Calculated properties

Formula & Symmetry & Case & Method & Remark & Result \\
\hline
orthorhombic tungsten diphosphide & Cmc2$_{1}$, orthorhombic & Al incorporated on the W sublattice (Al$_\text{W}$), 1 in every 12 substituted & TM & doubtful: it includes the strain energy of another functional's geometry & ΔE$_{sub}$ 2.0 eV \\
trigonal CoNiCu$_{2}$ & P3m1, trigonal & - & GGA-PBEsol & - & electronic density of states near the Fermi level (within about 0.4 eV) 0.868 states/eV per atom; spin polarisation in the vicinity of the Fermi level -56.75 %; max. atomic spin moment m$_{s}$ 1.653 μ_B \\
monoclinic Y$_{2}$ZnMnO$_{6}$ & C2/m, monoclinic & Sb incorporated on the Mn sublattice (Sb$_\text{Mn}$), 1 in every 4 substituted & GGA-PBEsol & doubtful: two programs disagree under PBEsol & ΔE$_{sub}$ 2.4 eV \\
tetragonal Zr$_{7}$TiN$_{8}$ & P4/mmm, tetragonal & neutral H interstitial defect (H$_\text{i}$), 32-atom supercell, referenced to the pure elements & DFT-LDA & doubtful: it includes the strain energy of another functional's geometry & formation energy 1.1 eV \\
monoclinic rubidium carbodiimide & C2/m, monoclinic & B incorporated on the C sublattice (B$_\text{C}$), 1 in every 7 substituted & GGA-PBEsol & - & M$_{tot}$ per cell 1 μ_B; max. atomic spin moment m$_{s}$ 0.232 μ_B \\
Ba4GeTeI2 & P2/m & Sb substituting for Ge, 1 in 4 & HSE & - & calculated largest eigenvalue gap in the neighborhood of the Fermi level 0.411 eV; calculated energy separation between the highest filled and lowest empty states 0.000 eV \\
Pb4SnZnTe6 & P1 & neutral Pb vacancy (site 3 of 4), 36-atom cell, from the pure elements & PET-MAD-S 1.6 (machine-learned potential) & - & formation energy 1.3 eV \\
trigonal TaNbCN(11$\bar{2}$0) slab & P3m1, trigonal & 8.9 Å slab & GGA-PBEsol & - & work function Φ 4.3 eV \\
GeCu2O4 & C2/c & Fe substituting for Ge, 1 in 4 & PBEsol+DMFT & - & largest paramagnetic-state d-shell local moment at long times 4.206 μ_B; instantaneous d-shell moment (maximum over sites) 4.314 μ_B \\
orthorhombic IrAsTe & Pmn2$_{1}$, orthorhombic & - & HSE & doubtful: it includes the strain energy of another functional's geometry & ΔE$_{f}$ -0.6 eV/atom \\
monoclinic Pd$_{3}$Cu$_{2}$In & C2/m, monoclinic & - & GGA-PBEsol & - & electronic density of states near the Fermi level (within about 0.4 eV) 0.302 states/eV per atom \\
SrPdAgGe2 & I-4m2 & - & optB86b-vdW & - & electronic density of states near the Fermi level (within about 0.4 eV) 0.451 states/eV per atom \\
Sc4CS3 & Cmmm & - & GGA-PBEsol & - & mean atomic volume 16 Å³/atom \\
Al2PAs & C222 & Si substituting for As (site 1 of 2), 1 in 12 & r²SCAN & - & a 5.606 angstrom; b 16.69 angstrom; lattice parameter c 5.568 angstrom; mean distance between the dopant and its 4 nearest neighbours 2.432 angstrom; relative change in volume per atom 0.161 % \\
C15 YbFe$_{2}$ & - & Ni incorporated on the Fe sublattice (Ni$_\text{Fe}$), 1 in every 16 substituted & DFT-LDA & - & electronic density of states near the Fermi level (within about 0.4 eV) 3.321 states/eV per atom; spin polarisation in the vicinity of the Fermi level -29.06 %; M$_{tot}$ per cell 21.73 μ_B; max. atomic spin moment m$_{s}$ 1.402 μ_B \\
NaLiRu2O6 & C2 & - & MACE-MPA-0 (machine-learned potential) & doubtful: it relaxed to a cell whose proportions differ from the given one's by over 8% & maximum zone-centre phonon frequency ω$_{max}$ of the modelled cell 541.7 1/cm; mixing energy relative to LiRuO$_{3}$ and NaRuO$_{3}$ in the C2/m structure -4.002 meV atom⁻¹ \\